DFT results

r²SCAN predicts that a self-supporting film (orientation (0001), thickness 1.28 nm) of WC (No. 187) (9 atomic planes, W termination on each side, ordered F adsorption on the top surface at 6.8 atoms nm⁻²) (remark: not checked against measurements) has an adsorption energy per F atom (against ½ F2, negative if bound, without zero-point energy) of -4.05 eV.

PBEsol on rescaled r2SCAN geometries gives a free-standing 1.24 nm thick (111) film of TiSi2 (Fddd) (with a the shortest axis and c the longest, 20 atomic layers, both faces Si-terminated and cut 0.28 Å above the next Si layer, with 4.4 F atoms/nm² adsorbed in an ordered layer on the top face) (remark: not checked against measurements; for the clean film: partly reconstructed from the ideal cut) an adsorption energy per F atom (against ½ F2, negative if bound, without zero-point energy) of -3.96 eV.